Computed values

orthorhombic Cd2HgSTe3Zn [Pmm2] was studied in Stillinger-Weber (force field), where its shear modulus (Hill average) equals 21.79 GPa, its Young's modulus (Hill average) equals 57.34 GPa, its highest zone-centre vibration of the computed cell equals 392.7 cm⁻¹, its Poisson's ratio (Hill average) equals 0.316, its longitudinal speed of sound in a polycrystal equals 3.585 km/s and its transverse speed of sound in a polycrystal equals 1.861 km/s.
TiTaSi [P4/nmm] was studied in r²SCAN (remark: without LO-TO splitting), where its highest zone-center phonon equals 388 cm⁻¹.
orthorhombic CuIn2Ir [Pmmm] was studied in BLYP (remark: doubtful: it includes the strain energy of another functional's geometry), where its formation energy equals 0.20 eV per atom.
Within DFT-LDA, trigonal AlIn2N3 [P-3m1] is found to have a calculated band gap of 1.17 eV.
hexagonal CCuNSe [P6_3mc] (at the lattice parameters of CuCNS) was studied in RS-DDH, where its calculated band gap equals 2.86 eV.
Within r²SCAN, rhombohedral AlPSZn [R3m] (biaxially strained by +2% in the (10-10) plane, cell otherwise fixed) is found to have a mean distance to the nearest neighbour of 2.349 Å, a shortest distance from S to its first shell of neighbours of 2.335 Å and a longest distance from S to its first shell of neighbours of 2.422 Å.
antiperovskite AlCLa3 was studied in SevenNet-l3i5 (machine-learned potential), where its lowest optical phonon at the zone centre (negative if imaginary) equals -34.36 cm⁻¹.
SrCuSn [P4/nmm] was studied in r²SCAN, where its density equals 5.759 g/cm³, its mean distance to the nearest neighbour equals 2.875 Å, its lattice constant a equals 4.638 Å, its lattice constant c equals 7.234 Å and its mean distance from the Sr site to its 10 nearest neighbours equals 3.378 Å.
tetragonal AuCu5Ga2 [I4/mmm] was studied in HSE03, where its volume equals 13.5 Å³ per atom.
Within DFT-LDA, ZrCuSn [P-6m2] (remark: doubtful: it includes the strain energy of another functional's geometry) is found to have an energy relative to the P63mc structure of 37.06 meV/atom.
Within HSE, Cd5STe4 [R3m] (-0.8% uniaxial strain along [1-100]) (remark: without LO-TO splitting) is found to have a highest zone-center phonon of 268 cm⁻¹.
Within DFT-LDA, orthorhombic GeZr [Cmcm] (+3% (001) biaxial strain) is found to have a calculated band gap of 0.00 eV. When unstrained GeZr (Pnma) is measured, the band gap is 0 eV (metallic, no gap).
Within HSE06+BSE, monoclinic CsFr2I6K3 [C2/m] is found to have a refractive index at 589 nm with excitons of 1.924.
Within DFT-LDA, rhombohedral Al2MgO6Sn [R3] (+0.5% (0001) biaxial strain) is found to have a volume of 9.6 Å³ per atom.
Within GGA-PBEsol, tetragonal AlMnSn [P4_2/mmc] is found to have a magnetic moment of 0.52 μB per atom.
cubic Ag3KSe4Zr [P-43m] (under uniaxial strain of +1.6% in the [110] direction) was studied in AM05, where its volume equals 29.5 Å³ per atom.